{"formula": "amorphous SiO2 of low density", "case": "one Xe atom", "xc": "transition-state theory on r2SCAN on r2SCAN+rVV10 geometries", "remark": "not checked against measurements; the glass is a bond-switching model; uncertain by an order of magnitude or more; a real film may be far more permeable; in some cells the top is approximate, as no saddle converged", "log10 of the permeation coefficient in mol/(m·s·Pa) (low-pressure limit, 200 °C, median of 5 cells)": -22.2, "log10 of the permeation coefficient in mol/(m·s·Pa) (low-pressure limit, 400 °C, median of 5 cells)": -19.8, "log10 of the permeation coefficient in mol/(m·s·Pa) (low-pressure limit, 900 °C, median of 5 cells)": -17.3}